Calculated properties

crystal & case & method & remark & result \\
\hline
a-InGaO (In:Ga = 1:5) & Ga atom (bonded to 5 O at 1.87 to 2.10 Å), defect-free, melt-quenched sample 7 & r²SCAN with semicore states & such values missed their lab check; a learned potential made the glass & ⁷¹Ga quadrupole coupling C_Q (eQV_zz/h) 23.2 MHz \\
a-InGaO (In:Ga = 1:2) & Ga atom (bonded to 4 O and 1 H; to 5 O without the defect; 1.89 Å from the defect) at an O vacancy holding one H (charge +1; as H on metal; the missing O was bonded to 1 In and 2 Ga; nearest metals Ga at 1.8 Å, Ga at 1.9 Å, In at 2.1 Å, Ga at 3.0 Å and Ga at 3.3 Å) & HSE06 on r²SCAN geometries & such values missed their lab check; a learned potential made the glass & ⁷¹Ga quadrupole coupling C_Q (eQV_zz/h) -18.7 MHz \\
non-crystalline In–Ga–Zn oxide with [In]:[Ga]:[Zn] = 1:3:2 & Ga atom (bonded to 4 O at 1.82 to 1.90 Å), defect-free, melt-quenched sample 8 & r²SCAN with semicore states & such values missed their lab check; a learned potential made the glass & ⁷¹Ga quadrupole coupling C_Q (eQV_zz/h) -19.4 MHz \\
amorphous In-Ga-Zn oxide (In:Ga:Zn = 3:2:1) & Ga atom (bonded to 4 O; to 5 O without the defect; 3.62 Å from the defect) at interstitial H (charge -1; as H on metal; nearest metals Ga at 1.7 Å, Zn at 1.7 Å, Ga at 2.4 Å, In at 2.9 Å and In at 2.9 Å) & LAK on r²SCAN geometries & such values missed their lab check; a learned potential made the glass; usually not the lowest form at this charge & ⁷¹Ga quadrupole coupling C_Q (eQV_zz/h) 12.4 MHz \\
amorphous Ga-Zn oxide (Ga:Zn = 5:1) & Ga atom (neighbours O at 1.85, 1.88 and 1.89 Å; H at 1.56 Å; nearest metal Ga at 2.92 Å; 1.56 Å from the defect) at interstitial H (charge -1; as H on metal; nearest metals Ga at 1.6 Å, Ga at 2.6 Å, Ga at 2.7 Å, Ga at 2.8 Å and Zn at 2.9 Å) & r2SCAN & such values missed their lab check; a learned potential made the glass; usually not the lowest form at this charge & ⁷¹Ga quadrupole coupling C_Q (eQV_zz/h) -27.0 MHz; EFG asymmetry parameter η 0.62 \\
a-GaZnO (Ga:Zn = 2:1) & Ga atom (bonded to 5 O; to 4 O without the defect; 3.91 Å from the defect) at an O vacancy holding two H (charge 0; as two H on metals; the missing O was bonded to 2 Ga and 2 Zn; nearest metals Ga at 2.2 Å, Ga at 2.4 Å, Zn at 2.5 Å, Zn at 2.6 Å and Ga at 3.6 Å) & r2SCAN & such values missed their lab check; a learned potential made the glass; the sign means little, as η is near 1 & ⁷¹Ga quadrupole coupling C_Q (eQV_zz/h) 14.2 MHz; EFG asymmetry parameter η 0.90 \\
amorphous Ga2O3 & Ga atom (bonded to 4 O; 2.46 Å from the defect) at an O vacancy holding two H (charge 0; as two H on metals; the missing O was bonded to 3 Ga; nearest metals Ga at 1.6 Å, Ga at 2.0 Å, Ga at 2.1 Å, Ga at 3.0 Å and Ga at 3.6 Å) & r2SCAN & such values missed their lab check; a learned potential made the glass & ⁷¹Ga quadrupole coupling C_Q (eQV_zz/h) -12.1 MHz; EFG asymmetry parameter η 0.87 \\
non-crystalline In–Ga–Zn oxide with [In]:[Ga]:[Zn] = 2:1:3 & Ga atom (bonded to 4 O; 2.53 Å from the defect) at an O vacancy holding two H (charge 0; as two H on metals; the missing O was bonded to 1 Ga and 3 Zn; nearest metals Zn at 1.9 Å, Zn at 2.0 Å, Zn at 2.5 Å, Ga at 3.2 Å and Zn at 3.3 Å) & r2SCAN & such values missed their lab check; a learned potential made the glass; the sign means little, as η is near 1 & ⁷¹Ga quadrupole coupling C_Q (eQV_zz/h) 22.6 MHz; EFG asymmetry parameter η 0.98 \\
non-crystalline In–Ga–Zn oxide with [In]:[Ga]:[Zn] = 2:3:1 & Ga atom (bonded to 4 O; 2.95 Å from the defect) at an O vacancy (charge +2; the missing O was bonded to 1 In and 2 Ga; nearest metals In at 1.9 Å, Ga at 2.5 Å, Ga at 2.6 Å, Ga at 3.0 Å and Ga at 3.3 Å) & LAK on r²SCAN geometries & such values missed their lab check; a learned potential made the glass & ⁷¹Ga quadrupole coupling C_Q (eQV_zz/h) 15.9 MHz \\
non-crystalline In–Ga–Zn oxide with [In]:[Ga]:[Zn] = 1:4:1 & Ga atom (bonded to 4 O at 1.81 to 1.91 Å), defect-free, melt-quenched sample 5 & LAK on r²SCAN geometries & such values missed their lab check; a learned potential made the glass & ⁷¹Ga quadrupole coupling C_Q (eQV_zz/h) 19.0 MHz \\
a-GaZnO (Ga:Zn = 1:1) & Ga atom (bonded to 4 O; 3.21 Å from the defect) at an O vacancy holding two H (charge +2; as one H on metal and a hydroxyl; the missing O was bonded to 2 Ga and 1 Zn; nearest metals Ga at 1.7 Å, Ga at 1.9 Å, Zn at 2.3 Å, Zn at 2.7 Å and Ga at 3.4 Å) & HSE06 on r²SCAN geometries & such values missed their lab check; a learned potential made the glass & ⁷¹Ga quadrupole coupling C_Q (eQV_zz/h) 10.7 MHz \\